We ran r2SCAN+rVV10 on WCl5 adsorbed on amorphous HfO2 with 6.7 F per nm² (coverage 0.84 per nm², intact) (remark: one small patch, and a learned potential made the glass; the surface is metastable, as it has a lower form; a bond of the surface opens) and found that its d_min(Cl_ads-Hf_surf) is 2.58 angstrom, its d_min(W_ads-O_surf) is 1.79 angstrom and its largest W-Cl bond length change, adsorbed minus free molecule is 0.327 angstrom.